Simulation summary

Calculations on a neutral O interstitial in YCuAl2 (space group C2/m) (36-atom cell, from the pure elements) with TM (remark: doubtful: it includes the strain energy of another functional's geometry) yield an E_f of -3.65 eV.
With vdW-DF3-opt1, we obtain for Zn on the B site in tetragonal BSi2P (space group I-42d, #122) (1 in 10) (remark: doubtful: it includes the strain energy of another functional's geometry) an energy of substitution of 2.36 eV.
With HSE06+SOC, we obtain for S on the I site (SI) in cesium tellurium iodide (Cs2TeI6) (space group Fm-3m, no. 225) (1 out of 24) (remark: doubtful: the moment doesn't fit the electron count, so bands are partly filled on this k-mesh) a cell spin magnetic moment of 0.673 Bohr magnetons, a maximum spin magnetic moment on a single atom of 0.204 Bohr magnetons and a largest orbital moment magnitude on any atom of 0.056 Bohr magnetons.
With PBEsol, we obtain for a neutral Mo-on-Si antisite (MoSi) (next to 6 Co, 1 Mo and 6 Si) in Co3MoSi4 (space group R3, no. 146) (vs. pure elements, 32 atoms/cell) an E_f of 2.00 eV.
With r2SCAN, we obtain for Ge on the Al site (GeAl) (site 1 of 2) in Al3Zr12Mg (space group P4/mmm, no. 123) (1 out of 6) a lattice parameter along the a axis of 4.401 Å, a cell parameter along the c axis of 17.53 Å, an average of the 12 shortest interatomic distances from the doping site of 3.083 Å and a relative variation of the volume per atom of -0.409 %.
Calculations on RuBC (space group Amm2, no. 38) with LDA yield an atomic volume of 8.8 Å3/atom.
Calculations on the (110) surface of Y3AlN (space group Cmcm) (13.6 Å film) with r2SCAN yield a surface energy γ of 1.16 J/m^2.
With r2SCAN, we obtain for GdTe2 (space group P4/nmm) (remark: doubtful) an electronic density of states near the Fermi level (within about 0.2 eV) of 0.181 states/eV per atom.